* Cs2GeSe3 (space group #12): r²SCAN+rVV10 shifted to the HSE06 gap RI (long-wavelength limit) 2.08, ε_inf 4.33, index of refraction n for 589 nm light 2.19, long-wavelength Δn 0.142, birefringence at 589 nm 0.176, Abbe coefficient 12
* PtIr2(NH3)10Cl10 (space group #12): r²SCAN+rVV10 shifted to the HSE06 gap RI (long-wavelength limit) 1.86, ε_inf 3.46, index of refraction n for 589 nm light 1.99, long-wavelength Δn 0.073, birefringence at 589 nm 0.287, photon energy hν at the 1 per micron onset of direct absorption 2.16 eV